* trigonal Ge2SbGaTe5 (space group P3m1, No. 156), ε_biax = +1% in the (0001) plane: rev-vdW-DF2 (remark: doubtful) electronic DOS in a window of about ±0.2 eV centered on the Fermi energy 0.281 states/eV per atom
* trigonal In3AsSb2 (space group P3m1, No. 156): LDA (remark: doubtful) electronic DOS in a window of about ±0.2 eV centered on the Fermi energy 0.046 states/eV per atom
* Si4GeC3 (space group P-43m), -3% biaxial strain in the (110) plane: PBE+D3(BJ) electronic DOS in a window of about ±0.2 eV centered on the Fermi energy 0.123 states/eV per atom
* hexagonal Ga2NP (space group P-6m2, No. 187): SCAN (remark: doubtful) electronic DOS in a window of about ±0.2 eV centered on the Fermi energy 0.042 states/eV per atom
* rhombohedral AuScSTe (space group R3m, No. 160): r2SCAN+rVV10 (remark: doubtful) electronic DOS in a window of about ±0.2 eV centered on the Fermi energy 0.035 states/eV per atom
* trigonal Sn4C3Ge (space group P3m1, No. 156), (11-20)-plane biaxial strain: +1.5%, cell clamped out of plane: LDA electronic DOS in a window of about ±0.2 eV centered on the Fermi energy 0.173 states/eV per atom, E_strained − E_unstrained 6.371 meV/atom, direction-averaged in-plane stress σip (positive for tension) 3.598 GPa
* tetragonal SrPbNb2O6 (space group P4/mmm, No. 123): PBE electronic DOS in a window of about ±0.2 eV centered on the Fermi energy 0.326 states/eV per atom
* RuCo (space group R-3m): PBEsol electronic DOS in a window of about ±0.2 eV centered on the Fermi energy 1.388 states/eV per atom, average Fermi velocity 4.024 10⁵ m/s, spin polarisation of the electronic states near the Fermi level -7.85 %, largest single-site spin moment (m_max) 0.949 μ_B
* rhombohedral Y4AgHg2In (space group R-3m, No. 166), applied [0001]–[11-20] shear of +1.12%: optB88-vdW electronic DOS in a window of about ±0.2 eV centered on the Fermi energy 1.072 states/eV per atom
* WNbS2Se2 (space group P3m1): LDA+SOC electronic DOS in a window of about ±0.2 eV centered on the Fermi energy 0.471 states/eV per atom
* fcc Ca, under uniaxial strain of -3% in the [001] direction: RPBE electronic DOS in a window of about ±0.2 eV centered on the Fermi energy 1.311 states/eV per atom, E_strained − E_unstrained 0.870 meV/atom, uniaxial stress (+ tensile, − compressive) -0.200 GPa
* La3GaBr3 (space group Pm-3m): AM05 electronic DOS in a window of about ±0.2 eV centered on the Fermi energy 0.278 states/eV per atom
* FeB-type TiSi (space group Pnma): LAK electronic DOS in a window of about ±0.2 eV centered on the Fermi energy 0.260 states/eV per atom
* hexagonal Pt2Sn3 (space group P63/mmc, No. 194): r2SCAN electronic DOS in a window of about ±0.2 eV centered on the Fermi energy 0.306 states/eV per atom
* NaMoN3 (space group Pm-3m): LDA (remark: doubtful) electronic DOS in a window of about ±0.2 eV centered on the Fermi energy 0.628 states/eV per atom
* tetragonal WP2 (space group I4/mmm, No. 139): LDA electronic DOS in a window of about ±0.2 eV centered on the Fermi energy 0.557 states/eV per atom, average Fermi velocity 6.774 10⁵ m/s
* rhombohedral Ti2CSi (space group R-3m, No. 166), ε_biax = +0.8% in the (0001) plane: PBEsol electronic DOS in a window of about ±0.2 eV centered on the Fermi energy 0.468 states/eV per atom, average Fermi velocity 4.086 10⁵ m/s, E_strained − E_unstrained 1.157 meV/atom, direction-averaged in-plane stress σip (positive for tension) 2.522 GPa
* cubic W6PtCu (space group Pm-3, No. 200): revPBE electronic DOS in a window of about ±0.2 eV centered on the Fermi energy 0.878 states/eV per atom
* Hf4SeS3Te4, 2D form, ε_biax = -1% in plane: PBEsol electronic DOS in a window of about ±0.2 eV centered on the Fermi energy 0.226 states/eV per atom, E_strained − E_unstrained 2.369 meV/atom, average in-plane stress (tensile positive) -0.655 N/m
* monoclinic Ni3In2Sb2 (space group C2/m, No. 12), applied [100]–[010] shear of +3%: PBE electronic DOS in a window of about ±0.2 eV centered on the Fermi energy 0.491 states/eV per atom, E_strained − E_unstrained 1.513 meV/atom, shearing stress 0.897 GPa
* Ir2PtNiSi4 (space group Pm), -2.4% biaxial strain in the (100) plane, other dimensions held: PBE electronic DOS in a window of about ±0.2 eV centered on the Fermi energy 0.242 states/eV per atom, direction-averaged in-plane stress σip (positive for tension) -11.55 GPa
* LuPtSn2 (space group P4/mmm): PBE electronic DOS in a window of about ±0.2 eV centered on the Fermi energy 0.465 states/eV per atom, average Fermi velocity 6.972 10⁵ m/s
* tetragonal CsO2: PBEsol electronic DOS in a window of about ±0.2 eV centered on the Fermi energy 2.189 states/eV per atom, average Fermi velocity 1.015 10⁵ m/s
* tetragonal CoNiSi4 (space group P4/mmm, No. 123): LDA electronic DOS in a window of about ±0.2 eV centered on the Fermi energy 0.194 states/eV per atom
* orthorhombic SrCoOS (space group Pmmm, No. 47): PBE electronic DOS in a window of about ±0.2 eV centered on the Fermi energy 0.675 states/eV per atom, average Fermi velocity 3.256 10⁵ m/s, spin polarisation of the electronic states near the Fermi level -76.49 %, largest single-site spin moment (m_max) 1.829 μ_B
* SnSeTe, 2D form: PBE electronic DOS in a window of about ±0.2 eV centered on the Fermi energy 0.716 states/eV per atom
* rhombohedral Ni3Au3Sn2 (space group R-3m, No. 166), ε_biax = -0.75% in the (11-20) plane: r2SCAN electronic DOS in a window of about ±0.2 eV centered on the Fermi energy 0.429 states/eV per atom, E_strained − E_unstrained 0.339 meV/atom, direction-averaged in-plane stress σip (positive for tension) -0.602 GPa
* InLiO (space group P4/mmm): AM05 electronic DOS in a window of about ±0.2 eV centered on the Fermi energy 0.149 states/eV per atom
* VW (space group Cmmm): r2SCAN electronic DOS in a window of about ±0.2 eV centered on the Fermi energy 0.884 states/eV per atom, average Fermi velocity 5.004 10⁵ m/s
* NiSi2 (space group Fm-3m), -1.2% biaxial strain in the (001) plane: LDA electronic DOS in a window of about ±0.2 eV centered on the Fermi energy 0.291 states/eV per atom, average Fermi velocity 6.587 10⁵ m/s, E_strained − E_unstrained 1.338 meV/atom, direction-averaged in-plane stress σip (positive for tension) -1.604 GPa
* CuSn2ZnO4 (space group Imm2), at 3 GPa: r2SCAN+rVV10 electronic DOS in a window of about ±0.2 eV centered on the Fermi energy 0.095 states/eV per atom, spin polarisation of the electronic states near the Fermi level -56.35 %, largest single-site spin moment (m_max) 0.598 μ_B
* hexagonal WTaSe2Te2 (space group P-6m2, No. 187): LAK electronic DOS in a window of about ±0.2 eV centered on the Fermi energy 0.609 states/eV per atom